At the r²SCAN+rVV10 level, the (001) surface of Tl5Te3 (I4/mcm) (another cut) shows a surface energy per unit area of 0.37 J m⁻².
At the r²SCAN+rVV10 level, a (10-14)-oriented surface of silver tantalum oxide Ag2Ta4O11 (R-3c, No. 167) (terminated at a different atomic plane) shows a surface energy per unit area of 1.43 J m⁻².
According to r²SCAN, a (11-2)-oriented surface of sodium cadmium aluminum phosphide NaCdAlP2 (P2/m, No. 10) has a surface energy per unit area of 0.53 J m⁻².
At the r²SCAN level, the (118) surface of LuZrGa4 (I-4m2) shows a surface energy per unit area of 1.16 J m⁻².
According to r²SCAN+rVV10, the Y2Ge2SCl (001) surface (P4/nmm, No. 129) has a surface energy per unit area of 0.34 J m⁻².
According to r²SCAN+rVV10, the inverse perovskite Ba3GeO (120) surface (Pnma, No. 62) (remark: perhaps lowered by a distortion) has a surface energy per unit area of 0.67 J m⁻².
According to r²SCAN, a (102)-oriented surface of hafnium nickel indium antimonide Hf2Ni2InSb (I-42d, No. 122) (treated as non-magnetic) has a surface energy per unit area of 1.97 J m⁻².
At the r²SCAN level, a (11-2)-oriented surface of neodymium gallium aluminum oxide Nd2GaAlO6 (P21/c, No. 14) shows a surface energy per unit area of 1.41 J m⁻².
At the r²SCAN level, the BaTbCuTeS2 (101) surface (Pnma, No. 62) shows a surface energy per unit area of 0.48 J m⁻².
At the r²SCAN+rVV10 level, the MgGeSb2 (213) surface (I-42d, No. 122) (remark: may be polar) shows a surface energy per unit area of 0.70 J m⁻².
According to r²SCAN, a (11-20)-oriented surface of Zr-Fe-Ni compound Zr2Fe3Ni (P63/mmc, No. 194) has a surface energy per unit area of 2.26 J m⁻².
At the r²SCAN level, the KZr3O2N2 (0001) surface (P63mc, No. 186) shows a surface energy per unit area of 0.45 J m⁻².
According to r²SCAN+rVV10, the (102) surface of In2WO4 (P212121) (remark: perhaps lowered by a distortion) has a surface energy per unit area of 0.59 J m⁻².
According to r²SCAN, a (110)-oriented surface of lanthanum thorium niobium oxide LaTh2NbO8 (I-42m, No. 121) has a surface energy per unit area of 1.22 J m⁻².
According to r²SCAN, a (114)-oriented surface of platinum copper phosphide Pt5Cu3P2 (I4/mmm, No. 139) has a surface energy per unit area of 1.18 J m⁻².
At the r²SCAN level, a (101)-oriented surface of potassium lithium phosphide KLi2P (Pmmn, No. 59) shows a surface energy per unit area of 0.45 J m⁻².
According to r²SCAN, the La8LuSc7SbAsSe12S8Br2 (10-1) surface (P1, No. 1) has a surface energy per unit area of 0.66 J m⁻².
According to r²SCAN+rVV10, a (010)-oriented surface of Li3Ga2O3(BO3) (Cmc21, No. 36) (terminated at a different atomic plane) has a surface energy per unit area of 0.84 J m⁻².
According to r²SCAN, the (0001) surface of CoNi2Ga3Ge (R-3m) has a surface energy per unit area of 0.70 J m⁻².
At the r²SCAN level, the Li3Zn2Be2Al3S10 (101) surface (P21, No. 4) shows a surface energy per unit area of 0.51 J m⁻².
According to r²SCAN, the (401) surface of YHf2Re6 (Cmcm) has a surface energy per unit area of 2.97 J m⁻².
According to r²SCAN+rVV10, a (100)-oriented surface of lanthanum aluminum carbide La3AlC (Pm-3m, No. 221) has a surface energy per unit area of 0.86 J m⁻².
At the r²SCAN+rVV10 level, the (110) surface of RbFeSe2 (C2/c) shows a surface energy per unit area of 0.25 J m⁻².
According to r²SCAN, the (331) surface of Ru2VGe (Fm-3m) has a surface energy per unit area of 2.08 J m⁻².